Calculated properties

Within DFT-HSE06, NiSbAs (#31) is found to have an enthalpy of formation of -0.3 eV/atom.
HfGeO4 (hafnium germanate) (#141) was studied in HLE16, where its average electronic part of the relative permittivity equals 3.921, its static refractive index n(0) averaged over directions equals 1.980 and its optical birefringence (extraordinary minus ordinary) equals 0.099.
Within DFT-r2SCAN, Zr3Ge (#221) is found to have an enthalpy of formation of -0.4 eV/atom.
GaZnBa (#194) was studied in HSEsol, where its V/N equals 28 Å³/atom.